1. NiAs-type ScTe, +2.25% [11̄00]/[112̄0] shear strain: hybrid DFT (HSE06) electronic density of states near the Fermi level (within about 0.2 eV) 0.476 states/eV per atom
2. WSSe in Pm, #6, +2.25% uniaxial strain parallel to [001]: r²SCAN+D3(BJ) lattice parameter a 5.591 Å, b lattice parameter 3.230 Å, lattice parameter c 13.09 Å, D_calc 8.286 g/cc, average distance from each atom to its closest neighbor 2.447 Å, d_min(S–first shell) 2.398 Å
3. intermetallic V₂CrMn in Fm3̄m, #225: hybrid DFT (HSE06) electronic density of states near the Fermi level (within about 0.2 eV) 0.574 states/eV per atom, ⟨vF⟩ 5.197 10⁵ m/s, Hill shear modulus 95.79 GPa, E_VRH 256.1 GPa, c11 511.9 GPa, c12 136.5 GPa
4. NaHSe in P2₁/m, #11: hybrid DFT (HSE06) (remark: without LO-TO splitting) top zone-centre optical mode 2366 cm⁻¹
5. rubidium iron oxide Rb₂FeO₄ in Cmcm, #63, alternating spin-up and spin-down (001) planes: DFT-PBEsol calculated lowest direct band-gap energy E_dir 1.126 eV
6. cesium lithium palladium hydride Cs₃LiPd₂H₄ in Amm2, #38: DFT-PBEsol (remark: without LO-TO splitting) top zone-centre optical mode 1772 cm⁻¹
7. niobium arsenide NbAs₂ in C2/m, #12, starting from the C2/m structure: B3PW91 (remark: doubtful) calculated lowest direct band-gap energy E_dir 0.683 eV
8. Au3AgIn5 in I-4m2: DFT-PBEsol calculated energy gap 0.00 eV
9. hafnium molybdenum tungsten nitride HfMo₃W₂N₆ in P3m1, #156, lattice fixed to that of HfMo₃Cr₂N₆: DFT-PBEsol calculated energy gap 0.00 eV
10. intermetallic TiAg₅ in Cmmm, #65: DFT (r2SCAN) D_calc 9.368 g/cc, average distance from each atom to its closest neighbor 2.878 Å, lattice parameter a 4.124 Å, b lattice parameter 12.57 Å, lattice parameter c 4.016 Å, average Ti-site bond length (12 nearest neighbors) 2.902 Å
11. rubidium silver gold sulfide RbAg₂AuS₂ in C2/c, #15: DFT (r2SCAN) E_form -0.54 eV atom⁻¹
12. silver tin antimonide AgSn₂Sb in R3̄m, #166, biaxial ε∥ = -1.5%, (0001) plane: DFT (r2SCAN) volume 26.1 A^3/atom
13. Sc₅As₄Se in Immm, #71: SevenNet-l3i5 (machine-learned potential) bulk modulus B0 80 GPa
14. strontium rhenium fluoride SrReF₆ in R3̄m, #166: PBEsol+SOC net spin moment 0.36 μ_B/atom
15. NaCd2InS4 in Cm, on the lattice of AgCd2InS4: HSE12 strong-absorption onset (α = 10 μm⁻¹) 4.046 eV, power reflection coefficient at 589 nm 14.54 %, refractive index at a wavelength of 589 nm 2.233, 589 nm extinction coefficient 0.000, refractive index at a wavelength of 193 nm 2.345, 193 nm extinction coefficient 1.150
16. intermetallic MnFePdNi₅ in P4/mmm, #123: PET-OMat-S (machine-learned potential) E_form -0.09 eV atom⁻¹